Simulation summary

| crystal | symmetry | case | theory | remark | result |
|---|---|---|---|---|---|
| FeMn₃Ni₁₂ | Im-3m | - | MACE-MPA-0 (machine-learned potential) | - | vL (polycrystal) 6.247 km/s; isotropic aggregate VS 3.434 km/s; Debye temperature ΘD from the average sound velocity 506.9 K |
| Ba₂CuO₃ | Immm | (001)-plane biaxial strain: +3.6% | SCAN | - | V/N 18 A^3/atom |
| Ag₃Al₅IrPt | P4mm | lattice parameters set to IrPtNi₃Al₅ values | GGA-PBEsol | - | DOS within ~0.2 eV of EF 0.296 states/eV per atom |
| Cu3AsTe4 | I-42m | - | PET-OMat-S (machine-learned potential) | - | elastic modulus C44 20.64 GPa; Poisson's ratio (Voigt–Reuss–Hill average) 0.367; vL (polycrystal) 3.508 km/s; isotropic aggregate VS 1.608 km/s; Debye temperature ΘD from the average sound velocity 179.4 K |
| Ti2OF5 | Imm2 | - | r²SCAN | - | a-axis length 5.518 Å; b lattice parameter 7.602 Å; lattice parameter c 5.517 Å; mass per unit volume 2.967 g/cm³; ⟨dNN⟩ 1.901 Å |
| La2Au6Si | P-3m1 | - | r²SCAN | - | V/N 21 A^3/atom |
| AgCu₂In₅ | Cm | - | GGA-PBEsol | - | formation energy 0.1 eV per atom |
| IrMnO₄ | P2₁ | - | BEEF-vdW | doubtful: it includes the strain energy of another functional's geometry | formation energy -1.1 eV per atom |
| Co₆Ge₆Ti | P6/mmm | - | optB86b-vdW | - | DOS within ~0.4 eV of EF 0.771 states/eV per atom |
| In3B3N4As2 | Amm2 | - | r2SCAN+rVV10 | - | formation energy 0.0 eV per atom |
| CoGa₈La₂ | P4/mmm | - | MACE-MPA-0 (machine-learned potential) | - | bulk modulus B 65 GPa |
| AlKS₂ | C2 | - | r2SCAN0 | - | theoretical band-gap energy 5.4 eV |
| GaIn₃O | Pm-3m | - | MACE-MPA-0 (machine-learned potential) | - | bulk modulus B 33 GPa |
| ordered Cd₀.₅Zn₀.₅Te | P-4m2 | uniaxial strain ∥ [110]: +3% | TASK | - | average electron effective mass 0.14 m_0 |
| S₆Sn₅ | R-3m | - | SCAN+rVV10 | - | DOS within ~0.4 eV of EF 0.378 states/eV per atom |
| Cu3Au-type Pt₃V | - | - | PBEsol+DMFT | - | long-time d-shell moment in the paramagnet (maximum over sites) 1.346 μ_B; maximum instantaneous local moment of a d shell 2.216 μ_B; m*/m_band 2.092 |
| CGeSi₈ | R3m | lattice parameters set to SnSi₈C values | r²SCAN | - | elastic modulus C33 202.9 GPa; elastic modulus C44 60.67 GPa; Poisson's ratio (Voigt–Reuss–Hill average) 0.194; vL (polycrystal) 7.831 km/s; isotropic aggregate VS 4.825 km/s; Debye temperature ΘD from the average sound velocity 589.6 K |
| Ag₃Ni₂ | Immm | lattice parameters set to Ni₂Cu₃ values | rev-vdW-DF2 | - | DOS within ~0.2 eV of EF 0.775 states/eV per atom |
| Ni₄ReY | F-43m | - | GGA-PBEsol | - | DOS within ~0.2 eV of EF 1.249 states/eV per atom; spin polarization near the Fermi level -0.69 %; highest spin magnetic moment among all atomic sites 1.357 μ_B |
| SSbU | I4/mmm | - | LDA | doubtful: it includes the strain energy of another functional's geometry | formation energy -0.8 eV per atom |
| Al₅N₃O₃ | Pmm2 | - | HLE16 | doubtful | hole effective mass mh* harmonically averaged over directions 3.302 m_0 |
| AgCu2GaSe4 | I-42m | - | GGA-PBEsol | - | DOS within ~0.2 eV of EF 0.633 states/eV per atom |
| ordered Mg₀.₂₅Cd₀.₇₅Se | P-4m2 | - | GGA-PBEsol | - | V/N 28 A^3/atom |
| AgCu₄Sn | C2 | - | GGA-PBEsol | - | V/N 14 A^3/atom |
| Al₅Cu₃NiRh | P4mm | (100)-plane biaxial strain: +2% | HSE | - | theoretical band-gap energy 0.0 eV |
| TaIr2Co | Ama2 | - | HSE | - | Debye temperature ΘD from the average sound velocity 429.6 K |
| L10 NiPd | P4/mmm | - | r²SCAN | - | lowest Γ-point phonon frequency excluding acoustic modes (imaginary reported as negative) 187.5 cm-1 |
| C₈H₂₀AsLiO₄ | C2/c | external pressure of 6 GPa | r2SCAN+D3(BJ) | - | net magnetic moment μ 0.1 μB/atom |
| BiLaO₆Sn₂ | R-3 | - | PBE0@PBE | - | theoretical Eg (direct) 3.063 eV |
| Cd₂LaRh | Cmcm | uniaxial strain ∥ [010]: +2% | r²SCAN | - | largest Rh–ligand distance in the first coordination shell 3.240 Å; mean strain normal to the load axis -0.470 % |
| CuPd₇ | Fm-3m | - | r²SCAN | - | bulk modulus B 182 GPa |
| CFN | P4/nmm | - | rVV10 | - | formation energy -0.1 eV per atom |